Computed values

Calculations on Al3N3PY (Cm) with SCAN (remark: doubtful: it includes the strain energy of another functional's geometry) yield an E_mix (ref. YAl3N4 and YAl3P4, both Cm) of -59.83 meV per atom.